gaseous RhCl(PF3), name: chloro(trifluorophosphine)rhodium by binary-encounter-Bethe (BEB) theory on G0W0 levels//ωB97X-D3(BJ) (remark: not checked against measurements; a ground state's spin is unsure) → ⟨σ_ion v⟩ for Maxwellian electrons at kT_e = 2 eV 4e-16 m³/s, ⟨σ_ion v⟩ for Maxwellian electrons at kT_e = 3 eV 3.1e-15 m³/s, ⟨σ_ion v⟩ for Maxwellian electrons at kT_e = 5 eV 2e-14 m³/s, ⟨σ_ion v⟩ for Maxwellian electrons at kT_e = 10 eV 1e-13 m³/s
defect complex of an oxygen vacancy and an added chlorine atom near the a-HfO₂/a-SiO₂ heterointerface, 2.7 Å into the a-HfO₂ from interface 1 by hybrid DFT (HSE06) (remark: one site in one model; the glass itself may hold the carrier; involves a charge at which the stack's own anions bond to each other; this method missed its lab check) → Fermi level above the amorphous HfO₂ VBM at which charge states +3 and +1 have equal formation energy 0.78 eV
wurtzite AlN [P63mc], Mo on Al's site, charge 0, spin 1/2, about Cs symmetry, nucleus: Al with 4 N at 1.86 to 1.90 Å, 3.23 Å from the atom with the most spin, mean of 2 alike by PBEsol on HSE06 geometries (remark: the ground state is unsure; the isotropic part lacks core polarization) → isotropic component of the aluminum-27 hyperfine interaction 7.54 MHz, ²⁷Al dipolar hyperfine coupling b (A_∥ = a_iso + 2b) 1.00 MHz
reaction star-C4* → CCC* + C* on Al/Co-terminated CoAl(110), star-C4: three bare carbon atoms around a fourth by harmonic transition-state theory on r2SCAN+rVV10//rev-vdW-DF2 (remark: the same calculation in rev-vdW-DF2 missed its lab check on barriers; the energy of spin polarization is rev-vdW-DF2's; the program warned about an electronic state; the slab's lower magnetic state isn't used) → common logarithm of the rate constant of the back reaction in s⁻¹ per site, at 300 °C and unit coverages -5.6
a-In–Ga–Zn–O with cation ratio In:Ga:Zn = 5:1:3, O atom (bonded to 1 In, 1 Ga and 1 Zn; 3.99 Å from the defect) at interstitial H (charge +1; as a hydroxyl; nearest metals Zn at 2.3 Å, Zn at 2.4 Å, Zn at 2.6 Å, In at 2.8 Å and Zn at 3.0 Å) by LAK on r2SCAN geometries (remark: such values missed their lab check; a learned potential made the glass) → C_Q(¹⁷O) 5.45 MHz
amorphous Ga-Zn oxide (Ga:Zn = 1:5), O atom (neighbours Ga at 1.84 Å (which has 4 O), Zn at 1.91 Å (3 O), Zn at 1.99 Å (4 O); 3.03 Å from the defect) at an O vacancy (charge +2; the missing O was bonded to 1 Ga and 3 Zn; nearest metals Zn at 2.3 Å, Zn at 2.4 Å, Zn at 2.5 Å, Ga at 3.1 Å and Zn at 3.4 Å), 1 eV broadening, energy scale calibrated to ZnO's measured peak by r2SCAN with a full core hole (remark: such values missed their lab check; a learned potential made the glass; includes a lasting rearrangement of the glass) → O K-edge absorption onset at a cross section of 0.25 Mb 532.12 eV, center of mass of the O K-edge XAS spectrum between 528 and 548 eV 538.51 eV, energy of the 1st of 2 peaks in the oxygen K-edge X-ray absorption spectrum 536.1 eV, O K-edge absorption peak energy (2nd of 2 peaks) 543.3 eV
H-terminated Ge(111) with one H per top-layer Ge atom, etch step (*Ge)SiBr3 + Br(g) → *Ge• + SiBr4(g) (Br• breaking the last Si-Ge back bond, from the Si side), lateral cell area of 1.25 nm² by r2SCAN+rVV10 (remark: not checked against measurements; its electronic state is in doubt) → product desorption energy 0.32 eV
bare Si0.5Ge0.5(100), with buckled dimers (p(2×2)), one impact of a neutral 15 eV Ar atom, incident along the normal, aimed at a point 0.1 Å from the highest atom, which is Ge, on a line that passes 0.09 Å from Ge at the top and 1.84 Å from Ge 1.7 Å below the top, slab at 0 K, depths below the host's highest atom, negative above it by r2SCAN molecular dynamics (remark: one trajectory, not a mean) → r(projectile–nearest atom) at t = 1.3 fs 3.89 Å, r(projectile–nearest atom) at t = 8.9 fs 3.24 Å, r(projectile–nearest atom) at t = 16.7 fs 2.60 Å, r(projectile–nearest atom) at t = 24.8 fs 1.98 Å, r(projectile–nearest atom) at t = 32.9 fs 1.64 Å, r(projectile–nearest atom) at t = 46.9 fs 2.30 Å
monoclinic (P21/c) ZrO2 with Al on 6.25% of the cation sites and compensating vacancies on 1.56% of the O sites, with the dopants filling adjacent cation planes in turn, normal to the polar phase's c axis, stress-free, Zr30Al2O63 cell by r2SCAN+rVV10 (remark: not checked against measurements) → energy relative to the polar orthorhombic Pca2_1 phase -24.3 meV per formula unit
C_O near the a-SiO₂/a-InGaZnO₄ interface, 4.0 Å into the a-InGaZnO₄ from interface 1 by HISS (remark: one site in one model; shallow levels aren't counted; includes a wider rearrangement of the stack) → stable charge state at the a-InGaZnO₄ VBM 6 e, thermodynamically stable charge state for E_F at the a-InGaZnO₄ CBM 4 e
Pca2₁ HfO₂ with 6.25% La on cation sites and compensating vacancies on 1.56% of O sites, dopants filling adjacent cation planes perpendicular to the b axis in turn, supercell of Hf₃₀La₂O₆₃, σ_ij = 0 for all components by DFT (PBEsol) (remark: not checked against measurements) → lattice parameter a 5.259 Å, b-axis length 5.047 Å, lattice constant c 5.083 Å
gaseous WCl4, name: tungsten tetrachloride by binary-encounter-Bethe (BEB) theory on G0W0 levels//ωB97X-D3(BJ) (remark: not checked against measurements) → ⟨σ_ion v⟩ for Maxwellian electrons at kT_e = 2 eV 4.8e-16 m³/s, ⟨σ_ion v⟩ for Maxwellian electrons at kT_e = 3 eV 3.9e-15 m³/s, ⟨σ_ion v⟩ for Maxwellian electrons at kT_e = 5 eV 2.6e-14 m³/s, ⟨σ_ion v⟩ for Maxwellian electrons at kT_e = 10 eV 1.3e-13 m³/s
rearranged form of hydroxylated hexagonal La2O3(0001), with OH, recoil ejection of OH from the surface, T = 0 K, supercell area 1.20 nm², one trajectory following a 6.239 eV outward normal recoil of the whole OH species, with its O atom 0.76 Å deeper than the topmost atom and 2 O–La bonds to the surface by r2SCAN molecular dynamics → maximum atomic displacement in the slab as the OH clears the surface 0.30 Å
SiO2 on the polar faces of 4H-SiC, Si atom (bonded to 3 O at 1.64 to 1.66 Å and 1 Si at 2.49 Å; 1.3 Å from the defect's centre; 4.6 Å into the amorphous SiO2 from the interface at the C face (000-1) of 4H-SiC) at an O vacancy (charge 0; 4.3 Å into the amorphous SiO2 from the interface at the C face (000-1) of 4H-SiC) in a stack by hybrid DFT (HSE06) (remark: one small model of the interface) → ground-state IAO charge of Si 1.35 e
reaction Ru(CH2CHCHCH2)(PhEt)* + O* → Ru(cyclo[C(CH2CH2)CHCHCHCHCH])(CH2CHCHCH2)* + OH* on Ru(10-15) precovered with 5.9 O per nm², 1.69 nm² cell, PhEt: ethylbenzene by rev-vdW-DF2 (remark: this method missed its lab check on clean surfaces' barriers; the layer rearranges into a higher form than its reference, and a lower one may exist; the search may have missed a lower arrangement of the layer; further bonds break past the saddle) → activation barrier from reactants adsorbed at infinite separation 1.45 eV
wurtzite GaN co-doped with Li (16.7% of cation sites) and Ta (16.7% of cation sites), fully relaxed, one Ga₃₂Li₈Ta₈N₄₈ SQS, lowest unconstrained polarization switching pathway found for 48 f.u. by HSE06 on r2SCAN+rVV10 geometries → calculated band gap (at the transition state) 1.43 eV
amorphous-phase InGaZnO₄, Ga atom (neighbours O at 1.91, 1.93, 2.05, 2.07 and 2.13 Å; H at 1.62 Å; nearest metal In at 2.97 Å; 1.62 Å from the defect) at an O vacancy with one H 3.5 Å away (charge -1; as H on metal; the missing O was bonded to 3 In and 1 Ga; the metals nearest to the vacant site are In at 1.6 Å, In at 1.8 Å, In at 2.2 Å, Zn at 3.5 Å and Ga at 3.6 Å) by r2SCAN ΔSCF (remark: not checked against measurements; a learned potential made the glass; metals trap two of the electrons, and in HSE06 such forms are almost never as stable as charge +1; without the cell's charged background, about 0.2 eV higher per unit of positive charge) → XPS chemical shift ΔE_b of the Ga 2p level relative to its mean in the defect-free film -0.41 eV
α-cristobalite SiO₂(101) with OSiMe3 and OH coverages of 2.4 and 2.4 nm⁻², Si atom (bonded to 2 H, and to O of the surface) of intact adsorbed SiH2, 0.61 nm⁻² coverage by r2SCAN ΔSCF on r2SCAN+rVV10 geometries (remark: its lab check passed, but had no case like this; one of several forms of this termination; at best metastable, as a reacted form is lower) → Si 2p3/2 binding energy (referenced to the vacuum level of the adsorbate-free surface, calibrated to one measured line) 105.06 eV, Si 2p3/2 binding energy shift relative to the substrate peak -2.78 eV, initial-state contribution to the Si 2p3/2 core-level shift relative to the substrate peak -2.36 eV, final-state contribution to the Si 2p3/2 core-level shift relative to the substrate peak -0.42 eV
rutile titania, Os substituting for Ti, spin magnetic moments of 2 and 1 μB in charge states 0 and -1, respectively by HISS (remark: depends on the cell's size; from an extrapolated curve; such barriers missed their lab check, and real ones can be far lower) → height of the crossing point above the initial-state minimum in the configuration coordinate diagram, electron capture at q = 0 0.00 eV
amorphous indium zinc oxide with an atomic In:Zn ratio of 1:1, Zn atom (bonded to 4 O at 1.87 to 2.19 Å), no defects, quench #6 by r2SCAN with semicore states (remark: such values missed their lab check; a learned potential made the glass) → ⁶⁷Zn quadrupolar coupling constant C_Q 28.4 MHz
Sb-doped InGaZnO₄ (R3m, 4% of Zn sites, 4.9×10²⁰ cm⁻³), host crystal with unmixed Ga and Zn layers at its undoped r2SCAN lattice constants, regularly spaced neutral dopants on sites with mirror symmetry only, without spin-orbit effects by TASK on r2SCAN geometries (remark: not checked against measurements) → Ω_cell × rms electron–dopant matrix element M_kk′ for k and k′ 0.50 Å⁻¹ apart at 0.80 eV from the band edge 130 eV Å³
IrCl₃ adsorbed on an IrSi(011) slab (axes b < a < c), Si-terminated and precovered with 8.3 I per nm², simulation cell of 1.57 nm² in the surface plane by optB88-vdW//rev-vdW-DF2 (remark: the same calculation in rev-vdW-DF2 missed its lab check on clean surfaces; the layer rearranges into a higher form than its reference, and a lower one may exist; it may split as it lands) → adsorption energy (negative values indicate binding) -2.31 eV
rhodium aluminide (RhAl) [Pm3̄m], Re diffusion via vacancies, substituting for Rh, as a complex with a vacant Rh site by DFT (r2SCAN) → Bader charge of Re in the lowest-energy configuration -3.04 e, μ(Re) in the lowest-energy state 0 μB, ΔV_rel (ground state) -2.6 Å^3, shortest Re–Al interatomic distance in the most stable configuration 2.56 Å, shortest Re–Rh interatomic distance in the most stable configuration 3.01 Å
amorphous indium zinc oxide with an atomic In:Zn ratio of 5:1, In atom (bonded to 5 O; to 6 O without the defect; 2.50 Å from the defect) at an O vacancy with one H 4.1 Å away (charge +1; as H on metal; the missing O was bonded to 4 In; the metals nearest to the vacant site are In at 2.2 Å, In at 2.3 Å, In at 2.5 Å, In at 2.7 Å and Zn at 2.9 Å) by LAK on r2SCAN geometries (remark: such values missed their lab check, which had only other elements; a learned potential made the glass; the sign means little, as η is near 1) → C_Q (e²qQ/h) of ¹¹⁵In -232 MHz
wurtzite gallium(III) nitride, Ge substituting for Ga next to the F interstitial, charge +1, spin 1/2, about C1 symmetry, nucleus: Ge with 4 N at 1.89 to 1.91 Å, part of the defect, 4.11 Å from the atom with the most spin by hybrid DFT (HSE06) (remark: this charge is never the stable one; the isotropic part lacks core polarization) → smallest-magnitude principal value of the ⁷³Ge hyperfine tensor 0.07 MHz, principal HFCC A(⁷³Ge), intermediate in magnitude 0.22 MHz, principal component of A(⁷³Ge) with the largest absolute value 0.25 MHz
the reaction Al(C2H5)3* → Al(C2H5)2* + C2H5* on Al-terminated Al3Ti(110) precovered with 5.0 C2H5 per nm², 1.4 nm² cell by r2SCAN+rVV10//rev-vdW-DF2 (remark: the same calculation in rev-vdW-DF2 missed its lab check on clean surfaces' barriers; the layer rearranges into a higher form than its reference, and a lower one may exist; further bonds break past the saddle) → TS energy vs. gas-phase reactant 0.31 eV
bare m-ZrO₂(1̄11) surface, surface O atom (bonded to 2 Zr, and to W of the adsorbate; 0.2 Å above the adsorbate-free surface's top heavy atom) beside reacted WCl6 (split into Cl5W (on O and Zr) and Cl (on Zr)), 0.75 nm⁻² coverage by PBEsol ΔSCF on r2SCAN+rVV10 geometries (remark: its lab check passed, but had no case like this; other products may be lower; less sure, as electrons probably drifted into a level that the hole pulls down) → O 1s binding energy (referenced to the vacuum level of the adsorbate-free surface, calibrated to one measured line) 536.96 eV, O 1s binding energy shift relative to the substrate peak 1.62 eV
fluorinated α-Al2O3(0001), with 15.3 F per nm², ligand transfer F* + SnCl4 → Cl* + SnFCl3, which hands Cl to a top Al atom (originally bonded to 3 O and 3 F), 1.37 nm² cell by RPBE//r2SCAN+rVV10 (remark: not checked against measurements) → energy of adsorption before the reaction step (negative if bound) 0.20 eV, reaction energy with the surface in its lowest-energy configuration found, separated reactants to separated products 1.60 eV
α-quartz germanium oxide, H interstitial, spin magnetic moments of 1 and 0 μB in charge states 0 and -1, respectively by DD-r2SCAN + one-dimensional multiphonon theory with HSE06 coupling (remark: one charge is never the lowest (negative U); one vibration describes it poorly; near or past the s-wave limit, so it only shows fast capture; such values missed their lab check badly, and real capture can be far faster) → electron capture cross section by direct multiphonon emission at 300 K for the defect in charge state 0 7e-13 cm²
amorphous Si3N4 with 4.3 NH2 and 4.3 NH per nm², reaction N-H* + InMe3 → N-InMe2* + CH4 (first ligand exchange), periodic cell with a 1.16 nm² cross section by transition-state theory on RPBE//r2SCAN+rVV10 (remark: r2SCAN+rVV10 missed its lab check on barriers; its edge-sharing tetrahedra may be unusually reactive; one patch of a glass that a learned potential made) → log10 of the reaction rate per free site (s⁻¹) from the gas phase at 1 Torr and 200 °C -10.4, log10 of the reaction rate per free site (s⁻¹) from the gas phase at 1 Torr and 300 °C -8.5, log10 of the reaction rate per free site (s⁻¹) from the gas phase at 1 Torr and 400 °C -7.2
cobalt disilicide (CoSi₂) [Fm3̄m], one F atom captured by the Si monovacancy, F coordinated by 1 Si and 2 Co by DFT (r2SCAN) (remark: rough, from a coarse k-mesh) → V_rel 3.4 Å^3
the first intermediate in the aqueous cleavage of the Si-Si bond of SiF-Si at a corner of a ten-atom cage cut from silicon and capped with H, as on a (111) face (a cluster model of silicon) by water (helped by NH3), 3 further explicit waters, etchant at 1 mol/L, associative path; at this point: adduct by ωB97M-V/SMD//B3LYP-D4 → Si-Si Wiberg bond order (bond to the leaving group) 0.91, intrinsic atomic orbital (IAO) charge on the Si center 0.82 e, charge of the departing Si atom in the intrinsic atomic orbital basis 0.14 e, WBI(Si–O, new bond) 0.68